Cd5ZnTe6 in P31m, (10-10) surface, 20.4 Å film; DFT (LDA); electron affinity 4.25 eV
AlSiO₃ in P3̄1m, (101̄0) face, 4.1 Å thick layer; r2SCAN+D4; electron affinity 2.18 eV
Ga₂AlNP₂ in I4̄m2, (100) face, 7.3 Å thick layer; AM05; electron affinity 4.28 eV
Sr₂TeBr₂ in R3̄m, atomically thin sheet, 1 ML; TASK; electron affinity 1.75 eV
MgAc₂O₄ in I4/mmm, (100) face, 9.8 Å thick layer; DFT-PBEsol; electron affinity 1.69 eV
Cd₂HgO₃ in Imm2, (010) face, 16.2 Å thick layer; HISS+SOC; electron affinity 5.50 eV
CdAlCl₄ in P1̄, atomically thin sheet, 1 ML; mBEEF; electron affinity 3.42 eV
BaMg₂As₂ in I4/mmm, (100) face, 12.9 Å thick layer; DFT (r2SCAN); electron affinity 3.18 eV
HfFeGe in P4/nmm, (001) face, 6.2 Å thick layer; DFT (r2SCAN); electron affinity 3.06 eV
AuHS in Aem2, atomically thin sheet, 3 ML; HSE12; electron affinity 2.37 eV
La₅As₄Bi in R3̄m, (112̄0) face, 8.7 Å thick layer; hybrid DFT (HSE06); electron affinity 3.22 eV
SnZnSeTe, atomically thin sheet; hybrid DFT (HSE06) (remark: doubtful); electron affinity 4.32 eV
Cu2Ge3O8 in C2/m, (100) surface, 4.8 Å film; r2SCAN+D3(BJ) (remark: not the ground state); electron affinity 5.92 eV
CrSbSe in P2₁3, (001) face, 9.4 Å thick layer; hybrid DFT (HSE06); electron affinity 4.73 eV
BaLaNiRuO6 in I-4, (100) surface, 11.1 Å film; r2SCAN+rVV10; electron affinity 4.67 eV
Rb₂PdH₄ in I4/mmm, (100) face, 12.0 Å thick layer; AM05; electron affinity 1.60 eV